| Compound | System | Theory | Remark | Result |
|---|---|---|---|---|
| CH2CC on Al-terminated D0₂₃-ZrAl3(110) | - | rev-vdW-DF2 | - | shortest adsorbate-to-substrate C–Al bond distance 1.97 Å; shortest adsorbate-to-substrate C–Zr bond distance 2.40 Å; maximum C–C bond distance in the adsorbate 1.40 Å; intramolecular C–H bond length of the adsorbed species 1.10 Å |
| adsorbed CH2NH2 on the Al/Cu-terminated (001) facet of the η2 phase of CuAl (lattice parameters a > c > b) | - | rev-vdW-DF2 | - | shortest adsorbate-to-substrate C–Al bond distance 2.05 Å; shortest adsorbate-to-substrate N–Al bond distance 2.05 Å; intramolecular C–H bond length of the adsorbed species 1.10 Å; intramolecular C–N bond length of the adsorbed species 1.51 Å; intramolecular N–H bond length of the adsorbed species 1.03 Å |
| CHCHCHC(ads) on Ni2Al3(10-11) with Al termination | - | rev-vdW-DF2 | - | shortest adsorbate-to-substrate C–Al bond distance 2.02 Å; maximum C–C bond distance in the adsorbate 1.49 Å; intramolecular C–H bond length of the adsorbed species 1.10 Å |
| cyclic surface species [C(CHCH2)CHCHCHCH] on the Al termination of NiAl(100) | - | rev-vdW-DF2 | - | shortest adsorbate-to-substrate C–Al bond distance 2.09 Å; maximum C–C bond distance in the adsorbate 1.51 Å |
| RuCp2 adsorbed on AlN(0001), with three F for every four top Al atoms | molecular adsorbate, areal density 1.00 nm⁻² | r2SCAN+rVV10 | the slab has an unscreened polarization field; a bond of the surface opens | shortest C(adsorbate)-Al(surface) bond length 2.40 Å; largest Ru-C bond length change upon adsorption -0.040 Å; largest C-C bond length change, adsorbed minus free molecule 0.031 Å; largest C-H bond length change upon adsorption 0.014 Å |